(11-20)-oriented Zr5HgPb3 surface [P63/mcm, No. 193]
functional: DFT-r2SCAN
E_surf: 1.40 J m-2

(11-20)-oriented Zr5Bi surface [R32, No. 155]
functional: DFT-r2SCAN
E_surf: 1.42 J m-2

KSbO2 [C2/c], (010) surface
functional: DFT-r2SCAN
E_surf: 0.17 J m-2

(11-20)-oriented Fe5Ge2 surface [R-3m, No. 166]
functional: r2SCAN+rVV10
E_surf: 2.09 J m-2

Tl8S3I2 [C2/m], (111) surface
functional: r2SCAN+rVV10
remark: perhaps lowered by a distortion
E_surf: 0.23 J m-2

(22-3)-oriented ordered Hg0.5Cd0.5Se0.5S0.5 surface [Cc, No. 9]
functional: DFT-r2SCAN
E_surf: 0.31 J m-2

(01-18)-oriented CdAlSbS surface [R3m, No. 160]
functional: r2SCAN+rVV10
E_surf: 0.68 J m-2

(102)-oriented BaMg4Si3 surface [P4/mmm, No. 123]
functional: DFT-r2SCAN
E_surf: 0.76 J m-2

(011)-oriented Cu2CdGeTe2Se2 surface [Fmm2, No. 42]
functional: DFT-r2SCAN
E_surf: 0.39 J m-2

(111)-oriented CsCl-type TiCo surface
functional: DFT-r2SCAN
E_surf: 2.71 J m-2

(331)-oriented half-Heusler LiMgSb surface
functional: DFT-r2SCAN
E_surf: 0.56 J m-2

Ag3ZrTe4 [Pm], (010) surface
functional: DFT-r2SCAN
remark: perhaps lowered by a distortion
E_surf: 0.14 J m-2

Fe13Co2 [C2/m], (60-1) surface
functional: DFT-r2SCAN
E_surf: 2.56 J m-2

(301)-oriented stibnite Sb2S3 surface
functional: r2SCAN+rVV10
E_surf: 0.28 J m-2

(001)-oriented TiV5 surface [C2/m, No. 12]
functional: DFT-PBEsol
E_surf: 2.57 J m-2

(010)-oriented AgZnInTe3 surface [C2221, No. 20]
functional: r2SCAN+rVV10
E_surf: 0.45 J m-2

(104)-oriented Mn3Al5 surface [P4/mmm, No. 123]
functional: DFT-r2SCAN
E_surf: 1.31 J m-2

(40-1)-oriented ScInTe3 surface [C2/m, No. 12]
functional: DFT-r2SCAN
E_surf: 0.22 J m-2

(101)-oriented CuAsTe surface [Pbcn, No. 60]
functional: DFT-r2SCAN
E_surf: 0.48 J m-2

TiTaRu2 [Fm-3m], (331) surface
functional: DFT-r2SCAN
E_surf: 2.50 J m-2

Fe5Ga2Si [I4/mmm], (101) surface
functional: DFT-r2SCAN
E_surf: 1.79 J m-2

(100)-oriented TmCrF6 surface [Fm-3m, No. 225]
functional: r2SCAN+U
E_surf: 0.75 J m-2

(11-1)-oriented ordered CuBSe1.5S0.5 surface [C2, No. 5]
functional: DFT-r2SCAN
E_surf: 0.28 J m-2

(111)-oriented AgFe2AlTe4 surface [I-42m, No. 121]
functional: r2SCAN+rVV10
E_surf: 0.48 J m-2